formula	symmetry	case	theory	remark	result
3R-molybdenum diselenide	R3m	+1.2% equibiaxial strain in (0001)	CHGNet 0.3.0+D3(BJ) (machine-learned potential)	-	volume 20.0 Å³ per atom
Ti2TaMoC4	P2/m	-	DFT-PBEsol	-	formation energy per atom -0.69 eV/atom
hafnium disulfide (HfS2)	R-3m	-	rVV10	-	volume 23.2 Å³ per atom
calcium orthostannate (Ca2SnO4)	Pbam	+1.5% equibiaxial strain in (001)	DFT-PBEsol	without LO-TO splitting	highest optical phonon frequency at Γ 585 cm-1
HfIrCu	Cmcm	-0.75% biaxial strain in the (010) plane	DFT-HSE06	-	computed E_gap 0.00 eV
ScZrAuZn	P4mm	-	optB86b-vdW	-	DOS near EF (about ±0.2 eV) 1.000 states/eV per atom; average band velocity magnitude at EF 2.296 10⁵ m/s
Hf2TaWSi2	P-4m2	-	r²SCAN+SOC	-	volume 17.2 Å³ per atom
Ru2PtNi	Cmmm	+0.8% equibiaxial strain in (100)	DFT-r2SCAN	-	unit-cell parameter a 5.213 Å; b lattice parameter 7.713 Å; lattice constant c 2.676 Å; ρ_calc 14.07 g/cm³; mean nearest-neighbour distance 2.607 Å; shortest Pt nearest-neighbour distance 2.607 Å
ZnAl4Sb4S	R3m	[0001], [1-100] shear strain component = +1.12%	DFT-PBEsol	-	energy difference ΔE with respect to the unstrained lattice 0.265 meV/atom; shear stress 0.276 GPa
HfNb4	Fmmm	-	DFT-r2SCAN	-	DOS near EF (about ±0.4 eV) 1.336 states/eV per atom; maximum phonon frequency at Γ (simulation cell) 218.8 cm-1
Mg2SnGeN4	Pmn21	-1% uniaxial strain along [100]	r²SCAN+D3(BJ)-ATM	-	average high-frequency dielectric constant 5.092; directionally averaged long-wavelength refractive index 2.256
LaClBrI	R3m	-	DFT (LDA)	-	lowest zone-center optical phonon frequency (negative if imaginary) 72.68 cm-1